First-principles data

compound  symmetry  method  electron band mass [mₑ]
Ba2AgAs  Fm-3m, No. 225  BEEF-vdW  0.14
Mg2SiGeP4  I-4, No. 82  SG4  0.40
RbCdIrI3BrCl2  P1, No. 1  r2SCAN  1.62
Sr3AsIBr2  P4/mmm  PBEsol  0.33
ScVO4 (scandium vanadate)  Cmcm, No. 63  LDA  1.04
Na3TaS2Se2  Fmm2, No. 42  r2SCAN+D3(BJ)  1.54
BaSb2O6  C2/m  HSE06  0.44
Zr2SSe3  P-3m1  r2SCAN+rVV10  0.50